{"formula": "clean Si(100) surface with the p(2×2) buckled-dimer reconstruction", "case": "one impact of a neutral 25 eV H atom, normal incidence, impact parameters 1.79 Å to top-layer Si and 0.84 Å to Si at depth 1.4 Å, slab at 0 K, depth measured from the topmost host atom, positive inward", "xc": "r2SCAN molecular dynamics", "remark": "the pseudopotentials make the closest collision's repulsion too low; one trajectory, not a mean", "increase in potential energy at t = 0.1 fs [eV]": -0.13, "increase in potential energy at t = 1 fs [eV]": -0.35, "increase in potential energy at t = 1.9 fs [eV]": -0.73, "increase in potential energy at t = 2.8 fs [eV]": -1.13, "increase in potential energy at t = 3.7 fs [eV]": -1.17, "increase in potential energy at t = 4.6 fs [eV]": 0.95}